Calculated properties

Calculations on ScBN2 (space group P-6m2, no. 187) with rVV10 yield a density of states within about 0.2 eV of the Fermi energy of 0.423 states/eV per atom and a Fermi velocity averaged over the Fermi surface of 1.832 10⁵ m/s.